First-principles data

Q: What does rev-vdW-DF2 give for Mo(HN(CH3)2)(N(CH3)2)N adsorbed on Mo/N-terminated β-Mo2N(001)?
A: The shortest bond from adsorbate Mo to surface Mo is 2.46 angstrom, the nearest surface Mo distance from adsorbate N is 2.10 angstrom, the longest Mo-N bond length in the adsorbate is 2.26 angstrom and the longest C-N bond length in the adsorbate is 1.49 angstrom.

Q: What does r2SCAN+rVV10 give for the reaction N-H* + SiMe3(NMe2) → N-SiMe3* + HNMe2 (first ligand exchange) on aminated monoclinic HfO2(001), with 3.8 bridging NH2 and 3.8 bridging OH per nm² (1.06 nm² cell)?
A: The r(Si-N), bond formed, in the product geometry is 1.75 angstrom.

Q: What does transition-state theory on ωB97M-V//r2SCAN+rVV10 give for the etch step (*Ge)(*Si)SiF2 + HF(g) → (*Si)SiF3 + *GeH (HF breaking the Si-Ge back bond; once the site has reacted with 1 F2; Ge in place of one of the site's Si neighbours) on Si(100)-(2×1), with one F on each dimer atom (1.18 nm² cell) (remark: r2SCAN+rVV10 missed its lab check on barriers)?
A: The common logarithm of the reaction frequency per free site in s⁻¹ at 25 °C, gas supplied at 1 Torr is -16.7, the common logarithm of the reaction frequency per free site in s⁻¹ at 250 °C, gas supplied at 1 Torr is -8.4, the common logarithm of the reaction frequency per free site in s⁻¹ at 600 °C, gas supplied at 1 Torr is -3.9, the log10 of the surface reaction rate constant in s⁻¹ at 25 °C, from the adsorbed state is -12.3, the log10 of the surface reaction rate constant in s⁻¹ at 250 °C, from the adsorbed state is -1.9 and the log10 of the surface reaction rate constant in s⁻¹ at 600 °C, from the adsorbed state is 3.7.

Task: estimate the rev-vdW-DF2 result for the H-transfer step from adsorbed BH2OH to the Mo(321) surface, BH2OH* → BHOH* + H* (remark: this method missed its lab check).
Answer: activation barrier relative to the adsorbed reactant 0.22 eV and apparent activation energy relative to the gas-phase reactant -1.88 eV

Q: What does ωB97X-D3(BJ) give for the transition state of the gas-phase silylation CuCl + SiHCl3 → Cu(SiCl3) + HCl (singlet path)?
A: The Cu···Cl separation in the bond undergoing cleavage is 2.28 angstrom, the breaking-bond Cu-Cl MBO is 0.47, the H···Si separation in the bond undergoing cleavage is 2.96 angstrom, the breaking-bond H-Si MBO is 0.06, the distance between the Cu and Si atoms of the bond being made is 2.70 angstrom and the Mayer bond order of the forming Cu-Si bond is 0.23.

Task: estimate the r2SCAN on PBEsol geometries result for antisite disorder in NiAl (space group Pm-3m) (long-range order parameter 0.00, where 1 is ordered and 0 random) (remark: the lattice partly rebuilt itself on relaxing; a cell changed shape, which a film might not allow).
Answer: electronic density of states at the Fermi energy, N(E_F) 0.43 states/(eV atom) and ΔE per atom with respect to the ideal crystal 0.269 eV/atom

Task: estimate the r2SCAN+rVV10 result for the reaction O-H* + WF6 → O-WF5* + HF on O-terminated TiN(111) with 1 ML O on the sites of the next N layer and H on 1/3 of the O atoms (0.93 nm² cell) (remark: this method missed its lab check on barriers).
Answer: energy of the transition state with respect to the separated reactants -0.34 eV

Q: What does PBE0-D3(BJ) on r2SCAN+rVV10 geometries give for one H2 molecule in organosilicate glass (SiCOH) with one methyl group to three Si (modelled as Si30C10O55H30) (at one cell's lowest site, centred 3.01 Å from the nearest atom of the undisturbed glass, closest contact H to O 2.67 Å) (remark: not checked against measurements; the glass is a bond-switching model)?
A: The incorporation energy relative to the isolated gas species (negative if bound) is -0.13 eV.

Q: What does DFT-r2SCAN give for a vacant B site (Va_B) in cubic boron arsenide (space group No. 216) (in its lowest form at each charge) (remark: the spin is unsure; not checked against measurements)?
A: The trap level E_t − E_v (0/-1) is 0.46 eV, the pressure coefficient of the (0/-1) transition level relative to the valence band maximum is -7 meV/GPa and the d(E_C − E_T)/dp, 0/-1 level is 0 meV/GPa.

Q: What does LAK on r2SCAN geometries give for a Zn atom (bonded to 5 O; to 4 O without the defect; 2.39 Å from the defect) at interstitial H (charge +1; as a hydroxyl; nearest metals Zn at 2.3 Å, Zn at 2.4 Å, Ga at 2.5 Å, Ga at 2.8 Å and In at 3.2 Å) in InGaZnO4 quenched into the amorphous state at 270 K ps⁻¹ (remark: such values missed their lab check; a learned potential made the glass)?
A: The QCC C_Q for Zn-67 is -16.6 MHz.

Task: estimate the RPBE on r2SCAN geometries result for the (111) SISF in cubic Cu3Au intermetallic (space group No. 221) (with a shift of 1/3[-1-12], under 2% tensile biaxial strain in the plane) (remark: the same calculation in r2SCAN missed its lab check).
Answer: planar fault energy 61.8 mJ/m²

Q: What does CCSD(T)//ωB97X-D3(BJ) give for the electron-induced dipolar dissociation of gaseous PdCl2 into Cl⁻ and PdCl⁺ (remark: not checked against measurements)?
A: The thermochemical threshold at 0 K is 8.44 eV.

Q: What does DFT-PBEsol give for the band of the rock of CH3 bonded to N (mixed with the bend of CH bonded to two C and Hf; the 3rd highest in wavenumber of 3 such; 4 modes per cell) at the reacting site after the step O-H* + HfCp(NMe2)3 → O-Hf(C5H5)(NMe2)2* + HNMe2 on α-cristobalite SiO2(101) with 4.9 single silanols per nm² (1.6 nm² cell) (remark: not checked against measurements; the product may have lower forms)?
A: The per-cell infrared absorption intensity for light polarized normal to the surface is 40 km/mol.

Q: What does DFT-r2SCAN give for the Al-N pair (Al_Ga–N_i) in gallium(III) nitride (charge -1, atom: Al with 5 N at 1.85 to 1.96 Å, part of the defect)?
A: The ground-state Bader charge of Al is 2.44 e.

Q: What does binary-encounter-Bethe (BEB) theory on Hartree-Fock orbitals with an ωB97M-V threshold give for gaseous StBu (name: tert-butanethiyl radical) (remark: not checked against measurements)?
A: The σ_ion (total, electron impact, 70 eV) is 14.0 Å², the σ_ion (total, electron impact, 100 eV) is 13.5 Å², the σ_ion (total, electron impact, 200 eV) is 10.5 Å², the σ_ion (total, electron impact, 500 eV) is 6.08 Å² and the σ_ion (total, electron impact, 1000 eV) is 3.66 Å².

Q: What does DFT-r2SCAN give for Zn/Ti co-substituted wurtzite GaN with cation-site fractions of 16.7% Zn and 16.7% Ti ((0001) film at 0% biaxial strain, one quasi-random Ga32Zn8Ti8N48 cell) (remark: not checked against measurements)?
A: The low-frequency dielectric constant for E ⊥ c, clamped cell is 11.45 and the low-frequency dielectric constant for E ∥ c, clamped cell is 13.27.